Relaxed structures from a DFT study of Ni(CH2CHCH2) adsorbed on Al-terminated Ni2Al3(10-11)

They can include metastable forms and reference structures, such as a clean host or a free molecule. Learned potentials proposed many of the starting structures, and made any amorphous part.

A slab (Al60C3H5Ni31), relaxed in rev-vdW-DF2 with the first 50 atoms held:
99
Lattice="11.7163 0 0 -5.5533 10.3166 0 0 0 25" pbc="T T F"
Al 5.361 1.13 6
Al 1.908 3.193 6
Al -1.546 5.256 6
Al 6.716 7.32 6
Al 3.262 9.383 6
Al 2.685 0.572 6.107
Al 8.154 1.882 6.054
Al -0.769 2.635 6.107
Al 4.7 3.946 6.054
Al 7.493 4.698 6.107
Al 1.246 6.009 6.054
Al 4.039 6.762 6.107
Al -2.208 8.072 6.054
Al 0.585 8.825 6.107
Al 6.055 10.136 6.054
Ni 9.837 0.777 7.418
Ni 6.383 2.841 7.418
Ni 2.929 4.904 7.418
Ni -0.524 6.967 7.418
Ni -3.978 9.031 7.418
Ni 7.162 0.221 7.528
Ni 3.708 2.284 7.528
Ni 0.254 4.348 7.528
Ni -3.2 6.411 7.528
Ni 5.063 8.474 7.528
Al 2.598 0.427 8.839
Al -0.856 2.49 8.839
Al 7.407 4.553 8.839
Al 3.953 6.617 8.839
Al 0.499 8.68 8.839
Al 5.391 1.179 8.892
Al 8.184 1.932 8.946
Al 1.937 3.243 8.892
Al 4.73 3.995 8.946
Al -1.517 5.306 8.892
Al 1.276 6.059 8.946
Al 6.746 7.369 8.892
Al -2.178 8.122 8.946
Al 3.292 9.433 8.892
Al 6.085 10.185 8.946
Ni 7.074 0.074 10.257
Ni 3.62 2.138 10.257
Ni 0.166 4.201 10.257
Ni -3.287 6.264 10.257
Ni 4.975 8.328 10.257
Ni 0.945 1.582 10.366
Ni 9.207 3.645 10.366
Ni 5.753 5.708 10.366
Ni 2.299 7.771 10.366
Ni -1.155 9.835 10.366
Al 8.103 1.798 11.634
Al 4.652 3.859 11.636
Al 1.198 5.929 11.637
Al 6.008 10.054 11.633
Al 2.613 0.449 11.705
Al -0.846 2.513 11.71
Al 3.966 6.636 11.709
Al -2.268 7.974 11.687
Al 0.511 8.702 11.707
Al 5.413 1.215 11.771
Al 1.96 3.283 11.768
Al 7.438 4.606 11.757
Al -1.479 5.34 11.771
Al 6.758 7.416 11.777
Al 3.316 9.471 11.767
Ni 0.824 1.407 13.188
Ni 9.083 3.448 13.189
Ni 5.639 5.507 13.186
Ni -0.473 7.072 13.24
Ni 2.204 7.583 13.194
Ni -3.912 9.13 13.228
Ni -1.266 9.649 13.229
Ni 9.902 0.844 13.256
Ni 6.427 2.91 13.275
Ni 2.964 4.992 13.261
Al 8.001 1.579 14.401
Al 4.512 3.669 14.407
Al 1.048 5.745 14.407
Al 5.921 9.831 14.403
Al 2.702 0.648 14.463
Al 5.346 1.108 14.48
Al -0.758 2.721 14.46
Al 1.862 3.191 14.47
Al -1.624 5.288 14.458
Al 4.118 6.816 14.46
Al 6.796 7.261 14.468
Al 0.645 8.882 14.465
Al 3.283 9.343 14.47
Al 7.448 4.631 14.607
Al -2.312 7.911 14.591
Ni -3.268 6.247 15.925
H 7.616 3.651 17.077
C 7.507 4.743 17.089
H 6.478 5.068 17.283
C 8.576 5.462 17.749
H -2.205 4.922 17.932
C -3.161 6.85 17.947
H 7.609 7.394 18.014
H -2.294 7.346 18.384

A slab (Al60C3H5Ni31), relaxed in rev-vdW-DF2 with the first 50 atoms held:
99
Lattice="11.7163 0 0 -5.5533 10.3166 0 0 0 25" pbc="T T F"
Al 5.361 1.13 6
Al 1.908 3.193 6
Al -1.546 5.256 6
Al 6.716 7.32 6
Al 3.262 9.383 6
Al 2.685 0.572 6.107
Al 8.154 1.882 6.054
Al -0.769 2.635 6.107
Al 4.7 3.946 6.054
Al 7.493 4.698 6.107
Al 1.246 6.009 6.054
Al 4.039 6.762 6.107
Al -2.208 8.072 6.054
Al 0.585 8.825 6.107
Al 6.055 10.136 6.054
Ni 9.837 0.777 7.418
Ni 6.383 2.841 7.418
Ni 2.929 4.904 7.418
Ni -0.524 6.967 7.418
Ni -3.978 9.031 7.418
Ni 7.162 0.221 7.528
Ni 3.708 2.284 7.528
Ni 0.254 4.348 7.528
Ni -3.2 6.411 7.528
Ni 5.063 8.474 7.528
Al 2.598 0.427 8.839
Al -0.856 2.49 8.839
Al 7.407 4.553 8.839
Al 3.953 6.617 8.839
Al 0.499 8.68 8.839
Al 5.391 1.179 8.892
Al 8.184 1.932 8.946
Al 1.937 3.243 8.892
Al 4.73 3.995 8.946
Al -1.517 5.306 8.892
Al 1.276 6.059 8.946
Al 6.746 7.369 8.892
Al -2.178 8.122 8.946
Al 3.292 9.433 8.892
Al 6.085 10.185 8.946
Ni 7.074 0.074 10.257
Ni 3.62 2.138 10.257
Ni 0.166 4.201 10.257
Ni -3.287 6.264 10.257
Ni 4.975 8.328 10.257
Ni 0.945 1.582 10.366
Ni 9.207 3.645 10.366
Ni 5.753 5.708 10.366
Ni 2.299 7.771 10.366
Ni -1.155 9.835 10.366
Al 4.655 3.861 11.638
Al 1.194 5.924 11.637
Al -2.258 7.984 11.635
Al 6.001 10.056 11.64
Al 2.608 0.444 11.702
Al 8.094 1.782 11.69
Al -0.844 2.511 11.707
Al 7.42 4.573 11.707
Al 3.962 6.634 11.704
Al 5.403 1.225 11.779
Al 1.962 3.282 11.768
Al -1.495 5.342 11.773
Al 6.768 7.41 11.767
Al 0.531 8.733 11.758
Al 3.328 9.465 11.777
Ni 0.851 1.396 13.183
Ni 6.454 2.933 13.247
Ni 9.099 3.463 13.223
Ni 5.636 5.534 13.184
Ni 2.18 7.576 13.179
Ni -1.274 9.637 13.167
Ni 9.883 0.886 13.251
Ni 2.995 4.974 13.266
Ni -0.48 7.043 13.284
Ni -3.948 9.122 13.264
Al 2.76 0.629 14.449
Al 4.572 3.643 14.412
Al 1.095 5.718 14.411
Al 4.06 6.855 14.449
Al -2.392 7.805 14.41
Al 5.852 9.88 14.411
Al 5.433 1.058 14.469
Al -0.702 2.692 14.46
Al 1.929 3.155 14.469
Al 7.511 4.78 14.462
Al -1.561 5.236 14.48
Al 6.673 7.32 14.469
Al 3.173 9.414 14.468
Al 8.073 1.757 14.621
Al 0.557 8.79 14.596
Ni 7.108 0.101 15.936
C 7.977 1.697 17.05
H 8.991 2.12 17.041
H 7.203 2.455 17.224
C 7.847 0.437 17.753
H 5.687 0.398 18.013
C 1.058 10.132 17.973
H 3.209 10.192 17.964
H 1.023 9.149 18.444

A slab (Al60C3H5Ni31), relaxed in rev-vdW-DF2 with the first 50 atoms held:
99
Lattice="11.7163 0 0 -5.5533 10.3166 0 0 0 25" pbc="T T F"
Al 5.361 1.13 6
Al 1.908 3.193 6
Al -1.546 5.256 6
Al 6.716 7.32 6
Al 3.262 9.383 6
Al 2.685 0.572 6.107
Al 8.154 1.882 6.054
Al -0.769 2.635 6.107
Al 4.7 3.946 6.054
Al 7.493 4.698 6.107
Al 1.246 6.009 6.054
Al 4.039 6.762 6.107
Al -2.208 8.072 6.054
Al 0.585 8.825 6.107
Al 6.055 10.136 6.054
Ni 9.837 0.777 7.418
Ni 6.383 2.841 7.418
Ni 2.929 4.904 7.418
Ni -0.524 6.967 7.418
Ni -3.978 9.031 7.418
Ni 7.162 0.221 7.528
Ni 3.708 2.284 7.528
Ni 0.254 4.348 7.528
Ni -3.2 6.411 7.528
Ni 5.063 8.474 7.528
Al 2.598 0.427 8.839
Al -0.856 2.49 8.839
Al 7.407 4.553 8.839
Al 3.953 6.617 8.839
Al 0.499 8.68 8.839
Al 5.391 1.179 8.892
Al 8.184 1.932 8.946
Al 1.937 3.243 8.892
Al 4.73 3.995 8.946
Al -1.517 5.306 8.892
Al 1.276 6.059 8.946
Al 6.746 7.369 8.892
Al -2.178 8.122 8.946
Al 3.292 9.433 8.892
Al 6.085 10.185 8.946
Ni 7.074 0.074 10.257
Ni 3.62 2.138 10.257
Ni 0.166 4.201 10.257
Ni -3.287 6.264 10.257
Ni 4.975 8.328 10.257
Ni 0.945 1.582 10.366
Ni 9.207 3.645 10.366
Ni 5.753 5.708 10.366
Ni 2.299 7.771 10.366
Ni -1.155 9.835 10.366
Al 1.203 5.926 11.636
Al -2.258 7.986 11.649
Al 5.997 10.063 11.638
Al 2.612 0.457 11.716
Al 8.083 1.788 11.694
Al -0.85 2.5 11.701
Al 4.658 3.834 11.692
Al 7.429 4.588 11.74
Al 3.954 6.628 11.697
Al 0.519 8.708 11.722
Al 5.414 1.216 11.783
Al 1.959 3.288 11.77
Al -1.48 5.345 11.762
Al 6.765 7.425 11.752
Al 3.323 9.472 11.765
Ni 5.65 5.57 13.137
Ni 0.829 1.389 13.188
Ni 6.448 2.912 13.231
Ni 9.12 3.484 13.163
Ni 2.179 7.571 13.189
Ni -1.263 9.657 13.185
Ni 9.862 0.888 13.306
Ni 3.016 4.977 13.306
Ni -0.47 7.047 13.267
Ni -3.939 9.12 13.257
Al -0.675 2.765 14.431
Al 1.059 5.668 14.396
Al 4.104 6.894 14.434
Al 6.757 7.274 14.444
Al -2.345 7.853 14.44
Al 3.161 9.418 14.449
Al 5.849 9.826 14.402
Al 2.705 0.593 14.489
Al 5.343 1.107 14.502
Al 2 3.121 14.466
Al -1.627 5.274 14.457
Al 0.599 8.866 14.494
Al 4.655 3.844 14.603
Al 7.461 4.692 14.566
Al 8.12 1.784 14.658
Ni 6.381 2.854 15.791
C 8.015 2.09 17.004
H 8.431 1.081 17.123
H 8.764 2.88 17.141
C 6.724 2.287 17.639
C 6.115 3.553 17.73
H 6.72 4.462 17.767
H 6.155 1.398 17.929
H 5.119 3.633 18.168

A slab (Al60C3H5Ni31), relaxed in rev-vdW-DF2 with the first 50 atoms held:
99
Lattice="11.7163 0 0 -5.5533 10.3166 0 0 0 25" pbc="T T F"
Al 5.361 1.13 6
Al 1.908 3.193 6
Al -1.546 5.256 6
Al 6.716 7.32 6
Al 3.262 9.383 6
Al 2.685 0.572 6.107
Al 8.154 1.882 6.054
Al -0.769 2.635 6.107
Al 4.7 3.946 6.054
Al 7.493 4.698 6.107
Al 1.246 6.009 6.054
Al 4.039 6.762 6.107
Al -2.208 8.072 6.054
Al 0.585 8.825 6.107
Al 6.055 10.136 6.054
Ni 9.837 0.777 7.418
Ni 6.383 2.841 7.418
Ni 2.929 4.904 7.418
Ni -0.524 6.967 7.418
Ni -3.978 9.031 7.418
Ni 7.162 0.221 7.528
Ni 3.708 2.284 7.528
Ni 0.254 4.348 7.528
Ni -3.2 6.411 7.528
Ni 5.063 8.474 7.528
Al 2.598 0.427 8.839
Al -0.856 2.49 8.839
Al 7.407 4.553 8.839
Al 3.953 6.617 8.839
Al 0.499 8.68 8.839
Al 5.391 1.179 8.892
Al 8.184 1.932 8.946
Al 1.937 3.243 8.892
Al 4.73 3.995 8.946
Al -1.517 5.306 8.892
Al 1.276 6.059 8.946
Al 6.746 7.369 8.892
Al -2.178 8.122 8.946
Al 3.292 9.433 8.892
Al 6.085 10.185 8.946
Ni 7.074 0.074 10.257
Ni 3.62 2.138 10.257
Ni 0.166 4.201 10.257
Ni -3.287 6.264 10.257
Ni 4.975 8.328 10.257
Ni 0.945 1.582 10.366
Ni 9.207 3.645 10.366
Ni 5.753 5.708 10.366
Ni 2.299 7.771 10.366
Ni -1.155 9.835 10.366
Al 1.203 5.926 11.636
Al -2.258 7.986 11.649
Al 5.997 10.063 11.638
Al 2.612 0.457 11.716
Al 8.082 1.788 11.694
Al -0.85 2.5 11.701
Al 4.658 3.834 11.692
Al 7.429 4.588 11.74
Al 3.954 6.628 11.697
Al 0.519 8.708 11.722
Al 5.414 1.216 11.783
Al 1.958 3.289 11.77
Al -1.48 5.345 11.762
Al 6.765 7.425 11.752
Al 3.323 9.472 11.765
Ni 5.65 5.57 13.136
Ni 0.829 1.389 13.188
Ni 6.448 2.912 13.231
Ni 9.12 3.484 13.164
Ni 2.179 7.571 13.19
Ni -1.263 9.657 13.185
Ni 9.862 0.888 13.306
Ni 3.015 4.977 13.305
Ni -0.471 7.047 13.267
Ni -3.939 9.12 13.257
Al -0.676 2.765 14.432
Al 1.059 5.667 14.395
Al 4.103 6.893 14.435
Al 6.756 7.275 14.445
Al -2.346 7.852 14.439
Al 3.161 9.418 14.449
Al 5.849 9.827 14.402
Al 2.706 0.593 14.489
Al 5.343 1.107 14.503
Al 1.999 3.121 14.466
Al -1.628 5.274 14.457
Al 0.598 8.866 14.494
Al 4.654 3.844 14.604
Al 7.46 4.692 14.566
Al 8.12 1.785 14.659
Ni 6.381 2.855 15.791
C 8.017 2.096 17.004
H 8.439 1.09 17.125
H 8.763 2.89 17.14
C 6.726 2.288 17.638
C 6.112 3.552 17.73
H 6.713 4.464 17.765
H 6.16 1.397 17.928
H 5.115 3.628 18.166

A slab (Al60C3H5Ni31), relaxed in rev-vdW-DF2 with the first 50 atoms held:
99
Lattice="11.7163 0 0 -5.5533 10.3166 0 0 0 25" pbc="T T F"
Al 5.361 1.13 6
Al 1.908 3.193 6
Al -1.546 5.256 6
Al 6.716 7.32 6
Al 3.262 9.383 6
Al 2.685 0.572 6.107
Al 8.154 1.882 6.054
Al -0.769 2.635 6.107
Al 4.7 3.946 6.054
Al 7.493 4.698 6.107
Al 1.246 6.009 6.054
Al 4.039 6.762 6.107
Al -2.208 8.072 6.054
Al 0.585 8.825 6.107
Al 6.055 10.136 6.054
Ni 9.837 0.777 7.418
Ni 6.383 2.841 7.418
Ni 2.929 4.904 7.418
Ni -0.524 6.967 7.418
Ni -3.978 9.031 7.418
Ni 7.162 0.221 7.528
Ni 3.708 2.284 7.528
Ni 0.254 4.348 7.528
Ni -3.2 6.411 7.528
Ni 5.063 8.474 7.528
Al 2.598 0.427 8.839
Al -0.856 2.49 8.839
Al 7.407 4.553 8.839
Al 3.953 6.617 8.839
Al 0.499 8.68 8.839
Al 5.391 1.179 8.892
Al 8.184 1.932 8.946
Al 1.937 3.243 8.892
Al 4.73 3.995 8.946
Al -1.517 5.306 8.892
Al 1.276 6.059 8.946
Al 6.746 7.369 8.892
Al -2.178 8.122 8.946
Al 3.292 9.433 8.892
Al 6.085 10.185 8.946
Ni 7.074 0.074 10.257
Ni 3.62 2.138 10.257
Ni 0.166 4.201 10.257
Ni -3.287 6.264 10.257
Ni 4.975 8.328 10.257
Ni 0.945 1.582 10.366
Ni 9.207 3.645 10.366
Ni 5.753 5.708 10.366
Ni 2.299 7.771 10.366
Ni -1.155 9.835 10.366
Al 8.101 1.802 11.638
Al 1.202 5.923 11.64
Al -2.261 7.987 11.636
Al 6.005 10.05 11.637
Al -0.845 2.506 11.704
Al 4.641 3.845 11.69
Al 7.418 4.574 11.707
Al 3.965 6.636 11.706
Al 0.509 8.697 11.702
Al 2.63 0.48 11.758
Al 5.426 1.211 11.779
Al 1.948 3.291 11.777
Al -1.491 5.345 11.767
Al 6.767 7.406 11.773
Al 3.315 9.474 11.768
Ni 0.829 1.385 13.179
Ni 6.431 2.947 13.246
Ni 9.11 3.459 13.184
Ni 5.644 5.527 13.222
Ni 2.18 7.602 13.182
Ni -1.272 9.635 13.167
Ni 9.868 0.869 13.266
Ni 3.004 4.996 13.251
Ni -0.458 7.037 13.264
Ni -3.933 9.106 13.283
Al 7.949 1.625 14.412
Al -0.697 2.697 14.45
Al 1.118 5.711 14.411
Al -2.356 7.784 14.41
Al 0.601 8.919 14.449
Al 5.87 9.865 14.412
Al 5.264 1.159 14.47
Al 1.976 3.13 14.467
Al 7.557 4.753 14.462
Al -1.525 5.219 14.469
Al 4.058 6.848 14.46
Al 6.705 7.297 14.481
Al 3.219 9.384 14.469
Al 2.667 0.529 14.596
Al 4.629 3.815 14.621
Ni 3.626 2.181 15.935
C 4.615 3.704 17.048
H 4.515 4.798 17.034
H 5.645 3.374 17.232
C 3.556 3.003 17.745
H 2.629 3.551 17.944
H 4.529 1.078 18.027
C 3.582 1.621 17.973
H 2.724 1.133 18.436
